First-principles data

Formula; Case; Functional; Remark; Minimum non-bonding separation of adsorbate As from surface O [Å]; Largest change in As-H bond length on adsorption [Å]
AsH3 on O-terminated TiN(111), with a full O layer occupying the next N layer's sites; coverage 1.08 per nm², intact; r2SCAN+rVV10; an idealized termination; 3.12; 0.002